Simulation summary

MnHg2Ge2 in Fmmm, no. 69 by MACE-MPA-0 (machine-learned potential) (remark: not the ground state; without LO-TO splitting) → maximum zone-center phonon frequency (no LO-TO splitting) 282 cm-1
HfSnS4 in P-3m1, no. 164, [11-20] axis strained uniaxially by -0.8% by r²SCAN+D3(BJ) (remark: doubtful) → electron effective mass m* 0.47 m0
HfPtSe3Te, ultrathin sheet, biaxial in-plane strain ε = +1.6% by DFT-PBEsol → E(ε) − E(0) 3.953 meV/atom, mean in-plane 2D stress (positive = tensile) 1.096 N/m
Fe2CoNi in I-4m2, no. 119 by DFT-PBEsol → V/N 10.8 Å³ per atom